First-principles data

When the reaction CoCp(CO)2 → Co(C5H5)(CO)* + CO* (CoCp(CO)2 = dicarbonyl(cyclopentadienyl)cobalt) at a full inhibitor layer of acetylacetone (enol) (bound by Hacac → C5H7O2* + ½ H2; 2.7 per nm²), less one molecule per cell, on bare Cu(111) (1.48 nm² cell) is calculated with rev-vdW-DF2//r2SCAN+rVV10 (remark: not checked against measurements; the inhibitors move aside, over an unknown barrier), the ΔE_rxn (separated reactants → adsorbed products) is -0.93 eV. We ran transition-state theory on rev-vdW-DF2//r2SCAN+rVV10 on the reaction Ru(EtCp)2 → C14H17Ru* + H* (by C-H scission, on the surface's metal atoms; Ru(EtCp)2 = bis(ethylcyclopentadienyl)ruthenium) at a full inhibitor layer of diethyl sulfide (bound by Et2S → C2H5S* + C2H5*; 2.2 per nm²), less one molecule per cell, on pristine (100) surface of TiN (1.78 nm² cell, gas at 10 Pa) (remark: not checked against measurements; no saddle was found; the inhibitors move aside, over an unknown barrier; the products lie above the transition state; with estimated vibrations) and found that its log10 γ (γ = reaction probability per collision) at 250 °C is -6.4. When the reaction C6H11* + H2 → C6H12 + H* at a full inhibitor layer of 3-hexyne (bound by hexyne + H* → C6H11*; 2.7 per nm²) on native oxide of tungsten, modeled as amorphous WO3 with 4.1 OH per nm² (1.46 nm² cell, gas at 10 Pa) is calculated with transition-state theory on optB88-vdW//r2SCAN+rVV10 (remark: r2SCAN+rVV10 missed its lab check on layers' densities and losses; an approximate top, which may be no true saddle; one patch of a glass that a learned potential made; the loss may only thin the layer; with estimated vibrations), the log10(r_net / s⁻¹) per site at 150 °C, competing reactions neglected is -27.3, the log10(r_net / s⁻¹) per site at 250 °C, competing reactions neglected is -21.4, the log10(r_net / s⁻¹) per site at 350 °C, competing reactions neglected is -17.3 and the log10(r_net / s⁻¹) per site at 450 °C, competing reactions neglected is -14.4. We ran r2SCAN+rVV10 on the reaction HfCl4 → HfCl3* + Cl* at a full inhibitor layer of butanethiol (bound by BuSH + OH* → C4H9S* + H2O; 5.5 per nm²) on (0001) facet of wurtzite-type ZnO bearing 5.6 bridging hydroxyl (OH) groups per square nanometer (1.44 nm² cell) (remark: not checked against measurements; a higher saddle may lie on the way; an unconfirmed saddle; other bonds change too; the polar slab has an unscreened field) and found that its transition-state level, with the zero of energy at the separated reactants is 1.89 eV and its activation barrier relative to the adsorbed state is 2.22 eV. We ran r2SCAN+rVV10 on the reaction N-H* + HfCp(NMe2)3 → N-Hf(NMe2)3* + CpH (HfCp(NMe2)3 = (cyclopentadienyl)tris(dimethylamido)hafnium) on Si(100)-(2×1), with one NH2 and one H on each dimer, and every NH2 on the same side of the row (1.18 nm² cell) (remark: not checked against measurements) and found that its ΔE_rxn (separated reactants → adsorbed products) is -0.20 eV, its E(separated products) − E(separated reactants) is 0.30 eV, its annealed-surface reaction energy, separated reactants to separated products is 0.17 eV and its product desorption energy is 0.50 eV. When AlCl3 adsorbed on a full inhibitor layer of aniline (bound by aniline → C6H6N* + ½ H2; 2.7 per nm²), less one molecule per cell, on bare (110) face of tungsten (1.48 nm² cell) is calculated with transition-state theory on r2SCAN+rVV10 (remark: not checked against measurements; with estimated vibrations), the Arrhenius activation energy of molecular desorption at 250 °C is 3.23 eV, the log10 of the desorption prefactor of the molecularly adsorbed species in s⁻¹ at 250 °C is 16.7, the log10(k_des/s⁻¹) for molecular desorption at 150 °C is -21.8, the log10(k_des/s⁻¹) for molecular desorption at 250 °C is -14.4 and the log10(k_des/s⁻¹) for molecular desorption at 350 °C is -9.4. When the reaction O-H* + Ru(EtCp)2 → O-Ru(EtCp)* + EtCpH (Ru(EtCp)2 = bis(ethylcyclopentadienyl)ruthenium) at a full inhibitor layer of (dimethylamino)dimethyl(octyl)silane (bound by SiMe2(nOct)(NMe2) + H* → SiC10H23* + C2H7N; 2.8 per nm²), less one molecule per cell, on amorphous SiO2 with 4.1×10¹⁴ OH/cm² (1.45 nm² cell) is calculated with HSE06-D3(BJ)//r2SCAN+rVV10 (remark: not checked against measurements; an unconfirmed saddle; one patch of a glass that a learned potential made; the reference layer relaxed to a lower form; the slab has a lower form), the transition-state level, with the zero of energy at the separated reactants is 1.43 eV and the activation barrier relative to the adsorbed state is 2.32 eV. When the reaction MoO2(acac)2 → MoO2(acac)* + acac* (MoO2(acac)2 = bis(acetylacetonato)dioxomolybdenum) on bare (111) face of platinum (1.67 nm² cell) is calculated with r2SCAN+rVV10 (remark: not checked against measurements; a structure isn't fully relaxed; its electronic state is in doubt), the ΔE_rxn (separated reactants → adsorbed products) is -2.32 eV. We ran ωB97M-V//r2SCAN+rVV10 on the reaction AsH3 → AsH2* + H* on H/Ge(100)-(2×1) at one H per dimer atom (1.28 nm² cell) (remark: r2SCAN+rVV10 missed its lab check on barriers) and found that its activation barrier relative to the adsorbed state is 2.44 eV and its transition-state level, with the zero of energy at the separated reactants is 2.13 eV. When the reaction O-[C3H9Si]* + TiCl4 → O-TiCl3* + [C3H9Si]Cl at a full inhibitor layer of (dimethylamino)trimethylsilane (bound by SiMe3(NMe2) + H* → SiC3H9* + C2H7N; 3.4 per nm²), less one molecule per cell, on amorphous TiO2 with 4.1 OH per nm² (1.46 nm² cell) is calculated with ωB97M-V//r2SCAN+rVV10 (remark: not checked against measurements; one patch of a glass that a learned potential made), the transition-state level, with the zero of energy at the separated reactants is 0.16 eV, the activation barrier relative to the adsorbed state is 1.32 eV, the ΔE_rxn (separated reactants → adsorbed products) is -0.28 eV and the E(separated products) − E(separated reactants) is -0.16 eV. We ran transition-state theory on optB88-vdW//r2SCAN+rVV10 on tricarbonyl(trimethylenemethane)ruthenium adsorbed on a full inhibitor layer of CF3C2H4SH (bound by CF3C2H4SH → C3H4SF3* + ½ H2; 5.7 per nm²) on bare (0001) face of ruthenium (1.57 nm² cell, gas at 10 Pa) (remark: not checked against measurements; with estimated vibrations) and found that its log10 θ_mol,eq (fractional, non-reactive) at 250 °C is -10.7. We ran r2SCAN+rVV10 on the reaction O-H* + MoOCl4 → O-MoOCl3* + HCl on Si0.5Ge0.5(100) with Si-OH and Ge-H on every dimer, zigzagging between the two sides of the row (1.22 nm² cell) (remark: one random arrangement of the alloy) and found that its bond distance of the new Mo-O bond in the final state is 1.90 angstrom. We ran transition-state theory on ωB97M-V//r2SCAN+rVV10 on the reaction Mo(CO)6 → Mo(CO)5* + CO at a full inhibitor layer of octylphosphonic acid (bound by OctPO3H2 → OctPO3H2*; 4.5 per nm²), less one molecule per cell, on amorphous Al2O3 with 7.2 OH per nm² (1.11 nm² cell, gas at 10 Pa) (remark: not checked against measurements; a higher saddle may lie on the way; an unconfirmed saddle; one patch of a glass that a learned potential made; the reference layer relaxed to a lower form; the separated products may be too high; the slab has a lower form; with estimated vibrations) and found that its log10(r_net / s⁻¹) per site at 150 °C, competing reactions neglected is -19.1, its log10(r_net / s⁻¹) per site at 250 °C, competing reactions neglected is -15.6 and its log10(r_net / s⁻¹) per site at 350 °C, competing reactions neglected is -13.1. We ran transition-state theory on ωB97M-V//r2SCAN+rVV10 on tetrakis(ethylmethylamido)hafnium adsorbed on amorphous Si3N4 with 4.3 F and 4.3 NH per nm² (1.16 nm² cell, gas at 10 Pa) (remark: not checked against measurements; crowded by its periodic images; one patch of a glass that a learned potential made; the slab has a lower form) and found that its log10 θ_mol,eq (fractional, non-reactive) at 250 °C is -4.6. When the reaction O-H* + Ru(EtCp)(dmpd) → O-Ru(EtCp)* + Hdmpd (Ru(EtCp)(dmpd) = (2,4-dimethylpentadienyl)(ethylcyclopentadienyl)ruthenium) on a-MoO3 surface (4.1 OH nm⁻²) representing the native oxide of molybdenum (1.46 nm² cell) is calculated with r2SCAN+rVV10 (remark: not checked against measurements; one patch of a glass that a learned potential made), the E(separated products) − E(separated reactants) is -0.47 eV. We ran rev-vdW-DF2//r2SCAN+rVV10 on the reaction Si-H* + Ru(dmbd)(CO)3 → Si-Ru(CO)3(dmbd·H)* (Ru(dmbd)(CO)3 = tricarbonyl(2,3-dimethylbutadiene)ruthenium) on 4H-SiC(0001), with one H on each top Si atom (0.98 nm² cell) (remark: r2SCAN+rVV10 missed its lab check on barriers; on the hexagonally stacked one of this polytype's two terraces) and found that its activation barrier relative to the adsorbed state is 2.26 eV and its transition-state level, with the zero of energy at the separated reactants is 1.85 eV. When the reaction O-H* + MoO2Cl2 → O-MoOCl2(OH)* on hydroxylated (0001) face of hexagonal La2O3 at an areal OH density of 10.0 nm⁻² (1.20 nm² cell) is calculated with r2SCAN+rVV10 (remark: this method missed its lab check on barriers; a higher saddle may lie on the way; includes a surface proton's move; other bonds change too; the saddle may be that of another motion; the slab has a lower form; the surface has many forms, and lower ones may exist), the activation barrier relative to the adsorbed state is 0.89 eV. We ran HSE06-D3(BJ)//r2SCAN+rVV10 on the reaction Ru(C6H6)(chd·H)* + H2 → RuH(C6H6)(chd·H)* + H* (with that H on an atom that held the fragment) on amorphous HfO2 with 6.7 OH per nm², carrying the product of O-H* + Ru(C6H6)(chd) → O-Ru(C6H6)(chd·H)* (1.19 nm² cell) (remark: not checked against measurements; a barrierless path may exist; a lower path may exist; one patch of a glass that a learned potential made) and found that its activation barrier relative to the adsorbed state is 1.81 eV and its transition-state level, with the zero of energy at the separated reactants is 1.65 eV. When the reaction Ru(tmm)(CO)3 → Ru(tmm)(CO)2* + CO (Ru(tmm)(CO)3 = tricarbonyl(trimethylenemethane)ruthenium) at a full inhibitor layer of 3-hexyne (bound by hexyne → C6H10*; 0.6 per nm²) on amorphous RuO2 film on Ru(0001) bearing 3.8 OH/nm² (model of the native oxide on Ru) (1.57 nm² cell, gas at 10 Pa) is calculated with transition-state theory on optB88-vdW//r2SCAN+rVV10 (remark: not checked against measurements; a spectator ligand has slipped on or left its metal; from a constrained structure, not a true saddle; its electronic state is in doubt; one patch of a glass that a learned potential made; the true top may be higher; with estimated vibrations), the log10(k/s⁻¹) from the adsorbed state at 250 °C is -0.7 and the log10 γ (γ = reaction probability per collision) at 250 °C is -9.1. When the reaction Mo(NtBu)2(NMe2)2 → Mo(NtBu)2(NMe2)* + NMe2* (Mo(NtBu)2(NMe2)2 = bis(tert-butylimido)bis(dimethylamido)molybdenum) on bare Co(0001) (1.47 nm² cell, gas at 10 Pa) is calculated with transition-state theory on rev-vdW-DF2//r2SCAN+rVV10 (remark: this method missed its lab check on sticking probabilities; from a constrained structure, not a true saddle; with estimated vibrations), the log10(k/s⁻¹) from the adsorbed state at 250 °C is 11.3. When HfCl4 adsorbed on a full inhibitor layer of aniline (bound by aniline → C6H6N* + ½ H2; 3.9 per nm²) on (2×1) oxygen-covered Mo(110) surface (½ ML in threefold sites) (1.82 nm² cell) is calculated with r2SCAN+rVV10 (remark: not checked against measurements), the adsorption energy of the intact molecule, negative when bound is -0.60 eV. When tetrakis(dimethylamido)hafnium adsorbed on a full inhibitor layer of (dimethylamino)trimethylsilane (bound by SiMe3(NMe2) → SiC5H14N* + ½ H2; 1.9 per nm²), less one molecule per cell, on bare (111) face of iridium (1.59 nm² cell) is calculated with optB88-vdW//r2SCAN+rVV10 (remark: not checked against measurements), the adsorption energy of the intact molecule, negative when bound is -2.59 eV.